Calculated properties

- ZrRu<sub>2</sub>Ge<sub>2</sub> [I4/mmm]: HSE06 theoretical bandgap energy 0.00 eV
- Rh<sub>3</sub>Ir [I4/mmm]: LDA electronic density of states near the Fermi level (within about 0.4 eV) 1.255 states/eV per atom
- HfZrIn<sub>6</sub> [P4/nmm], periodic 2/2 multilayer: PET-OMat-S (machine-learned potential) Voigt–Reuss–Hill shear modulus 32.21 GPa, aggregate Young's modulus Y (VRH) 84.53 GPa, polycrystalline Poisson's ratio ν (Hill average) 0.312, speed of sound (longitudinal, polycrystalline) 3.687 km s⁻¹, speed of sound (shear waves, polycrystal) 1.927 km s⁻¹, Debye temperature from elastic wave velocities 225.9 K
- FeCoGaGe [P4/nmm], periodic 1/1 multilayer: r2SCAN (remark: doubtful: it includes the strain energy of another functional's geometry) formation energy per atom 0.06 eV atom⁻¹
- Mg<sub>2</sub>Ag<sub>2</sub>AsP [P4mm], periodic 1/1 multilayer: HSE06 formation energy per atom -0.35 eV atom⁻¹
- Cu<sub>3</sub>FeS<sub>4</sub> [P-43m]: HISS electronic density of states near the Fermi level (within about 0.4 eV) 0.341 states/eV per atom, spin polarization near E<sub>F</sub> 91.61 %, largest single-site spin moment (m<sub>max</sub>) 3.529 Bohr magnetons
- SrCaMo<sub>2</sub>O<sub>8</sub> [I-4], periodic 1/1 multilayer: MS-PBEl CBM effective mass 2.79 m0
- PbSi5 [P21/m]: PBEsol formation energy per atom 0.20 eV atom⁻¹
- BaMg<sub>2</sub>Pt [Cmcm]: mBEEF (remark: doubtful: it includes the strain energy of another functional's geometry) formation energy per atom -0.63 eV atom⁻¹
- C15 TiCr<sub>2</sub>: HSE06 bulk modulus K 231 GPa [observed: TiCr2 (C14, P63/mmc): bulk modulus 159 GPa]
- MnCu<sub>4</sub>ZnGa<sub>2</sub> [P4/mmm]: AM05 (remark: doubtful: it includes the strain energy of another functional's geometry) formation energy per atom -0.07 eV atom⁻¹
- Mn<sub>4</sub>FeCoNi<sub>2</sub> [Pmmm], periodic 1/1 multilayer: PET-OMat-S (machine-learned potential) bulk modulus K 146 GPa
- tetragonal YNbO<sub>4</sub> [I4<sub>1</sub>/a]: SevenNet-0 (machine-learned potential) formation energy per atom -3.13 eV atom⁻¹
- YSn [Cmcm]: HISS theoretical bandgap energy 0.00 eV
- Ti<sub>2</sub>Ta<sub>2</sub>Ru<sub>2</sub>Co<sub>3</sub>Ni<sub>3</sub> [R3m], periodic 1/1 multilayer: r2SCAN electronic density of states near the Fermi level (within about 0.4 eV) 1.257 states/eV per atom
- BaCaSi4 [P6/mmm], 2 + 2 superlattice: optPBE-vdW volume 23.2 A^3/atom